When TlInS (No. 63) ((001) in-plane biaxial strain of -2.4%) is calculated with PBEsol (remark: without LO-TO splitting), the highest optical phonon frequency at Γ is 213 cm-1. When BaPtZn (No. 194) is calculated with PBEsol (remark: without LO-TO splitting), the highest optical phonon frequency at Γ is 179 cm-1.